Relaxed structures from a DFT study of Cl on C's site at the Si core of the Frank partial of vacancy type in SiC (P63mc)

They can include metastable forms and reference structures, such as a clean host or a free molecule. Learned potentials proposed many of the starting structures, and made any amorphous part.

The defect in the perfect supercell (C383ClSi384, charge +1), relaxed in r2SCAN:
768
Lattice="15.992 -20.1532 0 15.992 20.1532 0 0 0 12.3107" pbc="T T T"
Cl 15.99 -18.294 0.012
C 17.792 -15.723 -0.001
Si 15.986 -15.123 0.011
C 10.658 -13.223 0.002
C 15.994 -13.236 -0.001
C 21.326 -13.225 0
Si 14.212 -12.587 0.002
Si 19.553 -12.587 0.001
C 8.883 -10.7 0.001
C 14.217 -10.697 0
C 19.548 -10.698 0
Si 10.658 -10.072 0.001
Si 15.992 -10.07 0.001
Si 21.326 -10.074 0
C 10.661 -8.185 0
C 15.992 -8.185 0
C 21.323 -8.188 0
Si 7.109 -7.56 0
Si 12.438 -7.555 0.001
Si 17.769 -7.554 0.001
Si 23.1 -7.557 0
C 7.11 -5.665 -0.001
C 12.439 -5.661 0
C 17.769 -5.661 0
C 23.099 -5.664 0
Si 5.336 -5.047 -0.001
Si 10.663 -5.039 0
Si 15.992 -5.037 0
Si 21.322 -5.038 0
Si 26.65 -5.045 -0.001
C 10.663 -3.15 0
C 21.322 -3.151 0.001
C 26.651 -3.155 -0.001
C 15.992 -3.15 0
Si 8.889 -2.521 -0.001
Si 14.216 -2.519 0
Si 19.545 -2.519 0
Si 24.872 -2.52 0
C 14.216 -0.625 0
C 19.545 -0.625 0
C 24.876 -0.625 0
Si 10.666 -0.002 -0.001
Si 15.993 -0.001 0
Si 21.32 -0.001 0.001
Si 26.651 0.001 0.004
C 10.665 1.887 -0.001
C 15.992 1.887 0
C 21.319 1.887 0.001
Si 12.443 2.518 0
Si 17.768 2.518 0.001
Si 23.095 2.518 0.003
Si 28.411 2.521 0.007
C 7.114 4.413 -0.001
C 12.44 4.412 0
C 17.768 4.412 0.001
C 23.096 4.413 0.002
C 28.428 4.418 0.005
Si 5.343 5.044 -0.001
Si 10.666 5.037 0
Si 15.992 5.035 0
Si 21.319 5.036 0.001
Si 26.642 5.041 0.004
C 10.663 6.925 0
C 15.992 6.924 0
C 21.321 6.925 0.001
Si 8.888 7.557 0
Si 14.216 7.553 0
Si 19.544 7.554 0
Si 24.871 7.559 0.001
C 14.215 9.448 0
C 19.546 9.449 0
C 8.885 9.451 0
Si 10.662 10.072 0
Si 15.992 10.069 0
Si 21.323 10.072 0
C 10.661 11.961 0
C 15.992 11.959 -0.001
C 21.324 11.961 0
Si 12.437 12.587 -0.001
Si 17.77 12.584 -0.001
C 12.437 14.483 -0.001
C 13.318 -13.203 1.541
C 18.661 -13.217 1.541
Si 11.538 -12.582 1.542
Si 16.882 -12.586 1.541
C 11.546 -10.692 1.54
C 16.881 -10.697 1.538
C 22.212 -10.7 1.539
Si 7.994 -10.077 1.54
Si 13.325 -10.072 1.54
Si 18.659 -10.072 1.54
C 7.996 -8.188 1.539
C 13.327 -8.185 1.539
C 18.658 -8.186 1.539
C 23.988 -8.19 1.539
Si 9.773 -7.556 1.539
Si 15.104 -7.554 1.54
Si 20.435 -7.555 1.539
Si 25.764 -7.561 1.539
C 9.774 -5.662 1.539
C 15.104 -5.661 1.539
C 20.434 -5.662 1.539
C 25.764 -5.667 1.538
Si 7.999 -5.041 1.539
Si 13.328 -5.037 1.539
Si 18.658 -5.037 1.539
Si 23.987 -5.04 1.539
C 2.677 -3.167 1.539
C 7.999 -3.152 1.538
C 18.657 -3.15 1.539
C 23.987 -3.152 1.539
C 29.311 -3.166 1.545
C 13.328 -3.15 1.539
Si 6.225 -2.524 1.539
Si 11.552 -2.519 1.538
Si 16.881 -2.519 1.539
Si 22.209 -2.519 1.539
Si 27.53 -2.527 1.542
C 6.223 -0.627 1.538
C 11.552 -0.625 1.538
C 16.88 -0.625 1.539
C 22.21 -0.625 1.539
C 27.535 -0.636 1.541
Si 2.684 -0.017 1.538
Si 8.004 -0.002 1.538
Si 13.329 -0.001 1.539
Si 18.657 -0.001 1.539
Si 23.985 0 1.541
Si 29.302 -0.012 1.546
C 29.256 1.848 1.519
C 2.701 1.882 1.549
C 8.004 1.887 1.539
C 13.328 1.887 1.539
C 18.656 1.887 1.539
C 23.985 1.888 1.54
Si 9.782 2.518 1.539
Si 15.105 2.518 1.539
Si 20.431 2.518 1.54
C 4.452 4.417 1.541
C 9.777 4.413 1.538
C 15.104 4.412 1.539
C 20.432 4.413 1.54
C 25.759 4.417 1.542
Si 8.003 5.039 1.539
Si 13.329 5.035 1.539
Si 18.656 5.035 1.539
Si 23.982 5.038 1.541
C 7.998 6.926 1.539
C 13.327 6.924 1.539
C 18.657 6.924 1.539
C 23.985 6.927 1.54
Si 6.224 7.561 1.54
Si 11.552 7.555 1.539
Si 16.88 7.553 1.539
Si 22.208 7.556 1.54
C 11.55 9.449 1.539
C 16.881 9.448 1.539
C 22.21 9.451 1.539
Si 7.998 10.076 1.539
Si 13.327 10.07 1.539
Si 18.658 10.07 1.539
C 13.326 11.96 1.539
C 18.659 11.96 1.539
Si 15.103 12.585 1.539
Si 20.437 12.588 1.539
C 15.103 14.483 1.538
C 20.439 14.483 1.538
Si 13.321 15.097 1.542
Si 18.665 15.095 1.54
C 15.09 -15.697 1.562
Si 13.298 -15.076 1.551
Si 18.674 -15.091 1.563
C 0.906 -0.666 1.551
Si 4.492 2.524 1.55
Si 25.761 2.52 1.55
Si 16.898 17.576 1.562
Si 14.761 -17.42 2.132
C 16.048 -18.309 3.11
Si 17.777 -17.634 3.089
C 17.768 -15.736 3.078
Si 15.995 -15.075 3.103
C 10.653 -13.216 3.08
C 15.997 -13.202 3.085
C 21.326 -13.224 3.079
Si 14.211 -12.582 3.084
Si 19.552 -12.586 3.083
C 8.881 -10.697 3.079
C 14.215 -10.693 3.08
C 19.547 -10.696 3.079
Si 10.658 -10.072 3.08
Si 15.992 -10.07 3.079
Si 21.325 -10.074 3.078
C 10.661 -8.185 3.079
C 15.993 -8.185 3.078
C 21.323 -8.187 3.078
Si 7.109 -7.56 3.078
Si 12.438 -7.555 3.078
Si 17.77 -7.554 3.078
Si 23.1 -7.557 3.078
C 7.11 -5.664 3.078
C 12.439 -5.661 3.078
C 17.769 -5.661 3.078
C 23.099 -5.664 3.078
Si 5.335 -5.045 3.078
Si 10.663 -5.039 3.078
Si 15.993 -5.037 3.078
Si 21.322 -5.038 3.078
Si 26.649 -5.046 3.078
C 5.335 -3.154 3.077
C 10.663 -3.15 3.077
C 21.322 -3.15 3.078
C 26.649 -3.159 3.079
C 15.992 -3.15 3.078
Si 3.562 -2.528 3.082
Si 8.888 -2.521 3.077
Si 14.216 -2.519 3.078
Si 19.545 -2.519 3.078
Si 24.873 -2.52 3.079
C 3.558 -0.628 3.076
C 8.887 -0.626 3.077
C 14.216 -0.625 3.077
C 19.545 -0.625 3.078
C 24.874 -0.626 3.079
C 30.208 -0.629 3.078
Si 5.341 -0.005 3.079
Si 10.666 -0.002 3.077
Si 15.993 -0.001 3.078
Si 21.32 -0.001 3.078
Si 26.648 0.006 3.083
C 5.347 1.885 3.086
C 10.666 1.887 3.078
C 15.992 1.887 3.078
C 21.319 1.887 3.079
C 26.644 1.893 3.091
Si 7.125 2.52 3.081
Si 12.443 2.518 3.078
Si 17.768 2.518 3.078
Si 23.095 2.517 3.08
Si 28.449 2.532 3.106
C 7.114 4.413 3.078
C 12.44 4.412 3.078
C 17.768 4.412 3.078
C 23.096 4.413 3.079
C 28.409 4.431 3.084
Si 5.342 5.044 3.084
Si 10.666 5.037 3.078
Si 15.992 5.035 3.078
Si 21.32 5.036 3.079
Si 26.636 5.048 3.084
C 10.663 6.925 3.077
C 15.992 6.924 3.078
C 21.321 6.925 3.079
Si 8.888 7.557 3.078
Si 14.216 7.553 3.078
Si 19.544 7.554 3.078
Si 24.869 7.562 3.08
C 14.215 9.448 3.077
C 19.546 9.449 3.078
C 8.885 9.451 3.078
Si 10.662 10.073 3.078
Si 15.992 10.069 3.078
Si 21.322 10.072 3.078
C 10.661 11.961 3.078
C 15.992 11.959 3.077
C 21.324 11.962 3.078
Si 12.437 12.587 3.079
Si 17.77 12.586 3.078
C 12.436 14.482 3.079
C 17.77 14.483 3.078
Si 15.991 15.095 3.082
C 15.99 16.986 3.085
Si 14.212 17.626 3.081
Si 15.996 20.139 3.09
Si 15.056 -17.615 4.585
C 15.106 -15.718 4.633
Si 13.32 -15.109 4.62
Si 18.663 -15.11 4.62
C 13.324 -13.22 4.62
C 18.66 -13.222 4.618
Si 11.544 -12.59 4.618
Si 16.886 -12.578 4.624
C 11.548 -10.696 4.618
C 16.883 -10.69 4.62
C 22.212 -10.7 4.617
Si 7.994 -10.077 4.618
Si 13.325 -10.071 4.619
Si 18.66 -10.069 4.618
C 7.996 -8.188 4.617
C 13.327 -8.185 4.617
C 18.659 -8.184 4.617
C 23.988 -8.19 4.617
Si 9.773 -7.556 4.617
Si 15.103 -7.553 4.617
Si 20.435 -7.554 4.617
Si 25.764 -7.561 4.617
C 9.774 -5.662 4.617
C 15.104 -5.661 4.617
C 20.435 -5.662 4.617
C 25.763 -5.667 4.617
Si 7.999 -5.041 4.617
Si 13.328 -5.037 4.617
Si 18.658 -5.037 4.617
Si 23.986 -5.04 4.617
C 2.668 -3.156 4.616
C 7.999 -3.152 4.616
C 23.986 -3.152 4.617
C 29.317 -3.157 4.617
C 13.328 -3.15 4.616
C 18.657 -3.15 4.617
Si 6.225 -2.523 4.617
Si 11.552 -2.52 4.616
Si 16.881 -2.519 4.617
Si 22.209 -2.519 4.617
Si 27.535 -2.525 4.616
C 0.893 -0.638 4.619
C 6.223 -0.627 4.616
C 11.552 -0.625 4.616
C 16.88 -0.625 4.617
C 22.208 -0.626 4.617
C 27.534 -0.634 4.617
Si 2.665 0 4.614
Si 8.002 -0.003 4.616
Si 13.329 -0.001 4.616
Si 18.656 -0.001 4.617
Si 23.983 0 4.617
Si 29.305 -0.008 4.631
C 2.678 1.891 4.618
C 8.004 1.886 4.618
C 13.329 1.887 4.616
C 18.655 1.887 4.617
C 23.977 1.887 4.621
Si 4.451 2.522 4.622
Si 9.781 2.518 4.617
Si 15.105 2.517 4.616
Si 20.43 2.518 4.617
Si 25.752 2.519 4.619
C 4.447 4.416 4.616
C 9.777 4.413 4.616
C 15.104 4.412 4.617
C 20.432 4.412 4.617
C 25.755 4.416 4.622
Si 8.003 5.039 4.617
Si 13.329 5.035 4.616
Si 18.656 5.035 4.617
Si 23.98 5.038 4.62
C 7.999 6.926 4.617
C 13.327 6.924 4.616
C 18.656 6.924 4.617
C 23.984 6.927 4.618
Si 6.224 7.561 4.617
Si 11.552 7.555 4.616
Si 16.88 7.553 4.616
Si 22.208 7.556 4.618
C 11.55 9.449 4.616
C 16.881 9.448 4.616
C 22.21 9.451 4.617
Si 7.998 10.076 4.617
Si 13.327 10.07 4.616
Si 18.657 10.07 4.617
C 13.326 11.959 4.617
C 18.658 11.96 4.616
Si 15.102 12.586 4.617
Si 20.436 12.59 4.616
C 15.102 14.481 4.617
C 20.436 14.486 4.616
Si 13.324 15.106 4.617
Si 18.66 15.105 4.617
Si 16.884 17.623 4.623
C 29.287 1.857 4.66
Si 15.988 -20.151 6.147
C 15.987 -18.262 6.142
Si 17.763 -17.631 6.147
C 17.77 -15.735 6.156
Si 15.995 -15.098 6.159
C 10.659 -13.226 6.157
C 15.996 -13.212 6.161
C 21.326 -13.225 6.155
Si 14.214 -12.587 6.157
Si 19.551 -12.59 6.155
C 8.884 -10.7 6.156
C 14.216 -10.695 6.157
C 19.548 -10.698 6.156
Si 10.659 -10.075 6.156
Si 15.992 -10.068 6.157
Si 21.325 -10.074 6.156
C 10.661 -8.187 6.156
C 15.992 -8.183 6.157
C 21.323 -8.187 6.156
Si 7.108 -7.559 6.155
Si 12.438 -7.555 6.156
Si 17.77 -7.553 6.156
Si 23.1 -7.557 6.155
C 7.109 -5.664 6.155
C 12.439 -5.661 6.156
C 17.769 -5.66 6.156
C 23.099 -5.664 6.155
Si 5.333 -5.043 6.154
Si 10.663 -5.039 6.155
Si 15.992 -5.037 6.156
Si 21.322 -5.038 6.156
Si 26.651 -5.043 6.155
C 5.333 -3.153 6.154
C 10.664 -3.151 6.155
C 21.322 -3.151 6.156
C 26.651 -3.155 6.156
C 15.992 -3.15 6.155
Si 3.559 -2.523 6.153
Si 8.889 -2.521 6.154
Si 14.216 -2.519 6.155
Si 19.545 -2.519 6.156
Si 24.873 -2.52 6.156
C 3.556 -0.625 6.152
C 8.888 -0.626 6.154
C 14.216 -0.625 6.155
C 19.544 -0.625 6.156
C 24.872 -0.626 6.157
C 30.211 -0.636 6.157
Si 5.336 -0.003 6.153
Si 10.666 -0.002 6.154
Si 15.993 -0.001 6.155
Si 21.319 -0.001 6.156
Si 26.646 0 6.154
C 5.339 1.886 6.154
C 10.667 1.887 6.154
C 15.992 1.887 6.155
C 21.316 1.887 6.157
C 26.633 1.888 6.163
Si 7.117 2.519 6.154
Si 12.443 2.518 6.155
Si 17.768 2.518 6.156
Si 23.09 2.518 6.157
Si 28.407 2.507 6.164
C 7.112 4.413 6.155
C 12.441 4.412 6.155
C 17.768 4.412 6.156
C 23.093 4.413 6.158
C 28.423 4.408 6.159
Si 5.338 5.041 6.154
Si 10.666 5.037 6.155
Si 15.992 5.035 6.155
Si 21.318 5.036 6.157
Si 26.646 5.038 6.157
C 10.663 6.925 6.155
C 15.992 6.923 6.155
C 21.32 6.925 6.156
Si 8.888 7.558 6.155
Si 14.216 7.553 6.155
Si 19.544 7.554 6.156
Si 24.872 7.558 6.156
C 14.215 9.448 6.155
C 19.545 9.449 6.155
C 8.885 9.451 6.155
Si 10.662 10.073 6.155
Si 15.992 10.069 6.155
Si 21.322 10.073 6.156
C 10.661 11.961 6.155
C 15.993 11.958 6.155
C 21.323 11.962 6.155
Si 12.437 12.589 6.155
Si 17.77 12.588 6.155
C 12.436 14.485 6.154
C 17.77 14.484 6.154
Si 15.992 15.101 6.154
C 15.992 16.991 6.154
Si 14.216 17.625 6.154
Si 15.094 -17.63 7.648
C 15.102 -15.735 7.694
Si 13.318 -15.11 7.69
Si 18.666 -15.108 7.686
C 13.325 -13.224 7.695
C 18.66 -13.222 7.695
Si 11.545 -12.592 7.694
Si 16.886 -12.58 7.693
C 11.549 -10.699 7.695
C 16.883 -10.692 7.697
C 22.213 -10.7 7.694
Si 7.995 -10.078 7.694
Si 13.325 -10.072 7.694
Si 18.66 -10.07 7.695
C 7.996 -8.189 7.694
C 13.327 -8.185 7.695
C 18.658 -8.185 7.695
C 23.988 -8.189 7.694
Si 9.773 -7.557 7.694
Si 15.103 -7.553 7.695
Si 20.435 -7.555 7.694
Si 25.764 -7.561 7.694
C 9.774 -5.663 7.694
C 15.104 -5.661 7.695
C 20.434 -5.662 7.695
C 25.764 -5.666 7.694
Si 7.999 -5.041 7.693
Si 13.328 -5.037 7.695
Si 18.657 -5.037 7.695
Si 23.986 -5.04 7.694
C 2.668 -3.155 7.691
C 7.999 -3.152 7.693
C 18.657 -3.15 7.695
C 23.986 -3.152 7.694
C 29.317 -3.158 7.692
C 13.328 -3.15 7.694
Si 6.226 -2.523 7.691
Si 11.553 -2.519 7.694
Si 16.881 -2.519 7.695
Si 22.208 -2.52 7.695
Si 27.537 -2.523 7.692
C 0.89 -0.63 7.688
C 6.224 -0.628 7.69
C 11.552 -0.625 7.693
C 16.88 -0.625 7.694
C 22.207 -0.626 7.695
C 27.539 -0.627 7.694
Si 2.668 -0.002 7.689
Si 8.004 -0.003 7.692
Si 13.329 -0.001 7.694
Si 18.656 -0.001 7.695
Si 23.982 -0.001 7.694
Si 29.312 -0.004 7.684
C 2.669 1.889 7.689
C 8.006 1.886 7.69
C 13.329 1.887 7.694
C 18.654 1.887 7.695
C 23.975 1.887 7.697
C 29.312 1.888 7.699
Si 4.45 2.521 7.686
Si 9.782 2.518 7.692
Si 15.105 2.518 7.694
Si 20.429 2.518 7.695
Si 25.744 2.52 7.692
C 4.447 4.415 7.693
C 9.777 4.413 7.693
C 15.104 4.412 7.694
C 20.431 4.412 7.696
C 25.757 4.415 7.696
Si 8.004 5.039 7.692
Si 13.329 5.035 7.694
Si 18.655 5.035 7.695
Si 23.98 5.038 7.695
C 7.999 6.926 7.693
C 13.327 6.924 7.694
C 18.656 6.924 7.695
C 23.985 6.927 7.695
Si 6.225 7.561 7.693
Si 11.552 7.555 7.694
Si 16.88 7.553 7.694
Si 22.208 7.556 7.695
C 11.55 9.449 7.694
C 16.881 9.448 7.694
C 22.21 9.451 7.694
Si 7.998 10.076 7.694
Si 13.327 10.07 7.693
Si 18.657 10.07 7.694
C 13.326 11.959 7.693
C 18.658 11.96 7.693
Si 15.102 12.585 7.692
Si 20.435 12.59 7.693
C 15.101 14.48 7.691
C 20.436 14.487 7.693
Si 13.324 15.104 7.692
Si 18.66 15.106 7.691
Si 16.883 17.624 7.684
C 16.002 -18.275 9.201
Si 17.78 -17.623 9.214
C 17.77 -15.733 9.232
Si 16 -15.087 9.211
C 10.658 -13.223 9.234
C 15.994 -13.214 9.232
C 21.327 -13.224 9.232
Si 14.211 -12.586 9.23
Si 19.553 -12.586 9.229
C 8.883 -10.7 9.233
C 14.215 -10.697 9.234
C 19.548 -10.696 9.233
Si 10.659 -10.074 9.233
Si 15.992 -10.07 9.234
Si 21.326 -10.073 9.233
C 10.661 -8.187 9.233
C 15.992 -8.185 9.234
C 21.323 -8.187 9.233
Si 7.109 -7.56 9.233
Si 12.438 -7.555 9.233
Si 17.769 -7.554 9.233
Si 23.1 -7.557 9.233
C 7.11 -5.665 9.232
C 12.439 -5.662 9.233
C 17.769 -5.661 9.234
C 23.099 -5.663 9.233
Si 5.335 -5.046 9.231
Si 10.663 -5.039 9.233
Si 15.992 -5.037 9.233
Si 21.322 -5.038 9.233
Si 26.65 -5.044 9.232
C 5.336 -3.154 9.23
C 10.663 -3.151 9.232
C 21.322 -3.151 9.234
C 26.651 -3.154 9.231
C 15.992 -3.15 9.233
Si 3.564 -2.529 9.224
Si 8.889 -2.521 9.232
Si 14.216 -2.519 9.233
Si 19.545 -2.519 9.233
Si 24.871 -2.521 9.233
C 3.56 -0.629 9.227
C 8.888 -0.626 9.231
C 14.216 -0.625 9.233
C 19.544 -0.625 9.234
C 24.873 -0.627 9.234
C 30.207 -0.632 9.23
Si 5.343 -0.006 9.227
Si 10.666 -0.002 9.232
Si 15.993 -0.001 9.233
Si 21.319 -0.001 9.234
Si 26.645 -0.004 9.23
C 5.35 1.884 9.219
C 10.666 1.887 9.232
C 15.992 1.887 9.233
C 21.317 1.887 9.235
C 26.634 1.886 9.232
Si 7.127 2.519 9.226
Si 12.443 2.518 9.232
Si 17.768 2.518 9.234
Si 23.09 2.518 9.235
Si 28.392 2.524 9.209
C 7.115 4.413 9.231
C 12.441 4.412 9.233
C 17.768 4.412 9.234
C 23.095 4.413 9.235
C 28.421 4.417 9.234
Si 5.344 5.044 9.225
Si 10.666 5.037 9.232
Si 15.992 5.035 9.233
Si 21.318 5.036 9.234
Si 26.638 5.043 9.233
C 10.663 6.925 9.233
C 15.992 6.924 9.233
C 21.321 6.925 9.234
Si 8.888 7.557 9.232
Si 14.216 7.553 9.233
Si 19.544 7.554 9.233
Si 24.871 7.559 9.233
C 14.215 9.448 9.233
C 19.546 9.449 9.233
C 8.885 9.451 9.233
Si 10.662 10.072 9.233
Si 15.992 10.069 9.232
Si 21.322 10.072 9.233
C 10.661 11.961 9.232
C 15.992 11.959 9.232
C 21.324 11.962 9.232
Si 12.437 12.587 9.231
Si 17.77 12.586 9.231
C 12.435 14.482 9.23
C 17.77 14.483 9.231
Si 15.991 15.094 9.226
C 15.99 16.986 9.221
Si 14.211 17.619 9.227
Si 15.986 20.134 9.212
Si 14.927 -17.52 10.463
C 0.907 -0.662 10.743
C 2.698 1.879 10.745
Si 16.899 17.576 10.74
C 15.092 -15.722 10.755
Si 13.294 -15.091 10.775
Si 18.677 -15.089 10.751
C 13.323 -13.216 10.773
C 18.662 -13.216 10.77
Si 11.54 -12.587 10.774
Si 16.882 -12.587 10.772
C 11.548 -10.696 10.773
C 16.881 -10.698 10.773
C 22.212 -10.7 10.772
Si 7.995 -10.078 10.772
Si 13.325 -10.072 10.773
Si 18.659 -10.072 10.772
C 7.996 -8.189 10.772
C 13.327 -8.186 10.773
C 18.658 -8.187 10.772
C 23.988 -8.19 10.772
Si 9.773 -7.556 10.772
Si 15.103 -7.553 10.773
Si 20.435 -7.555 10.772
Si 25.764 -7.561 10.771
C 9.774 -5.662 10.771
C 15.104 -5.661 10.772
C 20.434 -5.662 10.772
C 25.764 -5.666 10.771
Si 7.999 -5.041 10.771
Si 13.328 -5.037 10.772
Si 18.657 -5.037 10.772
Si 23.986 -5.04 10.772
C 2.678 -3.167 10.767
C 7.999 -3.152 10.771
C 18.657 -3.15 10.772
C 23.987 -3.152 10.772
C 29.311 -3.166 10.763
C 13.328 -3.15 10.772
Si 6.226 -2.524 10.769
Si 11.552 -2.519 10.771
Si 16.881 -2.519 10.772
Si 22.209 -2.519 10.772
Si 27.532 -2.526 10.77
C 6.224 -0.627 10.768
C 11.552 -0.625 10.771
C 16.88 -0.625 10.772
C 22.209 -0.625 10.773
C 27.54 -0.627 10.772
Si 2.689 -0.02 10.766
Si 8.005 -0.002 10.769
Si 13.329 -0.001 10.772
Si 18.656 -0.001 10.773
Si 23.983 -0.001 10.773
Si 29.308 -0.017 10.759
C 8.005 1.887 10.768
C 13.329 1.887 10.772
C 18.655 1.887 10.773
C 23.98 1.887 10.773
C 29.29 1.881 10.759
Si 4.494 2.522 10.751
Si 9.783 2.519 10.77
Si 15.105 2.518 10.772
Si 20.43 2.518 10.774
Si 25.75 2.521 10.776
C 4.452 4.415 10.767
C 9.777 4.413 10.771
C 15.104 4.412 10.772
C 20.432 4.413 10.773
C 25.76 4.415 10.774
Si 8.004 5.039 10.77
Si 13.329 5.035 10.772
Si 18.656 5.035 10.773
Si 23.981 5.038 10.774
C 7.998 6.926 10.771
C 13.327 6.924 10.772
C 18.656 6.924 10.772
C 23.985 6.927 10.773
Si 6.225 7.561 10.771
Si 11.552 7.555 10.771
Si 16.88 7.553 10.772
Si 22.208 7.556 10.772
C 11.55 9.449 10.771
C 16.881 9.448 10.771
C 22.21 9.451 10.772
Si 7.998 10.076 10.772
Si 13.327 10.07 10.771
Si 18.658 10.07 10.771
C 13.326 11.96 10.771
C 18.659 11.96 10.771
Si 15.103 12.584 10.77
Si 20.437 12.588 10.771
C 15.103 14.482 10.769
C 20.439 14.483 10.771
Si 13.321 15.095 10.767
Si 18.665 15.094 10.768
C 5.335 -3.155 12.309
Si 3.563 -2.534 12.309
C 30.188 -0.664 12.306
C 3.561 -0.632 12.307
C 8.887 -0.625 12.309
Si 5.347 -0.006 12.308
C 5.348 1.886 12.307
C 26.642 1.891 12.309
Si 7.128 2.519 12.308
Si 2.127 2.63 12.306
C 17.772 14.483 12.309
Si 15.993 15.089 12.308
C 15.994 16.998 12.306
Si 14.184 17.578 12.309
Si 15.996 19.732 12.305
